Q: What does ωB97M-V without VV10//ωB97X-D3(BJ) give for gaseous ZrH (name: zirconium monohydride) (remark: a ground state's spin is unsure)?
A: The dipole moment μ is 2.93 D.

Task: estimate the ωB97M-V without VV10//ωB97X-D3(BJ) result for gaseous AsCl3 (name: arsenic trichloride).
Answer: dipole moment μ 1.62 D

Task: estimate the PBE0-D3(BJ) result for gaseous ZnBr.
Answer: μ 2.51 D, highest occupied molecular orbital (HOMO) energy -6.55 eV, computed E_LUMO − E_HOMO 2.94 eV, ZPVE 1.6 kJ/mol, standard entropy S° at 298 K 256 J/(mol K) and harmonic wavenumber of the strongest infrared band 272 cm^-1

Task: estimate the scalar-relativistic r2SCAN result for an isolated Co⁰–Rb⁰ atom pair (lowest electronic state found, positive if the Rb end is positive).
Answer: electric dipole moment at an internuclear distance of 2 Å 6.15 D, electric dipole moment at an internuclear distance of 2.2 Å 6.53 D and electric dipole moment at an internuclear distance of 2.4 Å 6.80 D

Q: What does PBE0-D3(BJ) give for gaseous As(SiH3)Cl2?
A: The μ is 2.15 D, the highest occupied molecular orbital (HOMO) energy is -7.45 eV, the computed E_LUMO − E_HOMO is 5.55 eV, the ZPVE is 72.5 kJ/mol, the standard entropy S° at 298 K is 361 J/(mol K) and the harmonic wavenumber of the strongest infrared band is 851 cm^-1.

Q: What does scalar-relativistic r2SCAN give for an isolated O⁰–Y⁰ atom pair (lowest electronic state found, positive if the Y end is positive)?
A: The electric dipole moment at an internuclear distance of 1 Å is -3.68 D, the electric dipole moment at an internuclear distance of 1.1 Å is -2.86 D, the electric dipole moment at an internuclear distance of 1.2 Å is -1.81 D, the electric dipole moment at an internuclear distance of 1.3 Å is -0.63 D, the electric dipole moment at an internuclear distance of 1.4 Å is 0.56 D and the electric dipole moment at an internuclear distance of 1.5 Å is 1.68 D.

Q: What does ωB97X-D3(BJ) give for gaseous IrH(CH3O)(EtCp)?
A: The μ is 2.93 D.

Task: estimate the PBE0-D3(BJ) result for gaseous Al(MeCp)Cl2.
Answer: molecular dipole moment 4.25 D, highest occupied molecular orbital energy -7.27 eV, computed frontier orbital energy gap 6.41 eV, zero-point vibrational energy 303.1 kJ/mol and standard entropy S° at 298 K 415 J/(mol K)

Q: What does ωB97M-V without VV10//ωB97X-D3(BJ) give for gaseous Ga(CF3)2 (name: bis(trifluoromethyl)gallium)?
A: The dipole moment μ is 2.53 D.

Q: What does ωB97M-V without VV10//ωB97X-D3(BJ) give for gaseous SnMe4 (name: tetramethyltin)?
A: The dipole moment μ is 0.00 D.

Q: What does ωB97M-V without VV10//ωB97X-D3(BJ) give for gaseous La(NH2)3 (name: triamidolanthanum)?
A: The dipole moment μ is 0.03 D.

Q: What does PBE0-D3(BJ) give for gaseous [In(SiMe3)3]2?
A: The μ is 0.01 D, the highest occupied molecular orbital (HOMO) energy is -5.59 eV, the computed E_LUMO − E_HOMO is 4.27 eV, the ZPVE is 1759.4 kJ/mol, the standard entropy S° at 298 K is 1186 J/(mol K) and the harmonic wavenumber of the strongest infrared band is 858 cm^-1.

Q: What does ωB97M-V without VV10//ωB97X-D3(BJ) give for gaseous ZrOBr (name: bromooxozirconium)?
A: The dipole moment μ is 5.42 D.

Task: estimate the PBE0-D3(BJ) result for gaseous Mg(OAc)2.
Answer: μ 0.04 D, highest occupied molecular orbital (HOMO) energy -8.55 eV, computed E_LUMO − E_HOMO 8.18 eV, ZPVE 271.6 kJ/mol, standard entropy S° at 298 K 412 J/(mol K) and harmonic wavenumber of the strongest infrared band 1588 cm^-1

Q: What does ωB97M-V without VV10//ωB97X-D3(BJ) give for gaseous ScH2(NH2) (name: amidodihydridoscandium)?
A: The dipole moment μ is 2.11 D.

Q: What does scalar-relativistic r2SCAN give for an isolated Ir⁰–Tl⁰ atom pair (lowest electronic state found, positive if the Tl end is positive)?
A: The electric dipole moment at an internuclear distance of 1 Å is -0.42 D, the electric dipole moment at an internuclear distance of 1.1 Å is -1.72 D, the electric dipole moment at an internuclear distance of 1.2 Å is -1.53 D, the electric dipole moment at an internuclear distance of 1.3 Å is -1.02 D, the electric dipole moment at an internuclear distance of 1.4 Å is -0.31 D and the electric dipole moment at an internuclear distance of 1.5 Å is 0.34 D.